First-principles data

We ran rSCAN on rhombohedral Hf$_2$CSe (R$\bar{3}$m) and found that its electronic density of states near the Fermi level (within about 0.2 eV) is 0.286 states/eV per atom and its average Fermi velocity is 3.625 10⁵ m/s.

We ran GGA-PBEsol on V3Mo5 (P4/mmm) (-1.5% biaxial strain in the (001) plane) and found that its electronic density of states near the Fermi level (within about 0.2 eV) is 0.556 states/eV per atom, its elastic strain energy is 10.24 meV per atom and its mean in-plane stress (negative in compression) is -7.887 GPa.

We ran HSE06 on tetragonal ZrTiGe (P4/nmm) (cell parameters taken from TiVGe) (remark: doubtful: the average over energy may be far from the value at the Fermi level itself, and can even change the other way) and found that its electronic density of states near the Fermi level (within about 0.2 eV) is 0.409 states/eV per atom.

When cubic Ni$_3$MnS$_4$ (P$\bar{4}$3m) (biaxial ε$_∥$ = -2.25%, (110) plane) is calculated with v2-sregTM, the electronic density of states near the Fermi level (within about 0.2 eV) is 0.563 states/eV per atom.